Computed values

We ran HSE on BiMg2InO6 (R3) and found that its calculated band gap is 2.77 eV.
We ran r2SCAN+rVV10 on cubic Au2 S1 (Pn-3m) and found that its calculated band gap is 2.30 eV.
We ran HSE on tetragonal Ba1 O10 Si3 Y2 (P4/mmm) and found that its calculated band gap is 4.10 eV.
When TlNbOF4 (Ama2) is calculated with HSE, the calculated band gap is 4.10 eV.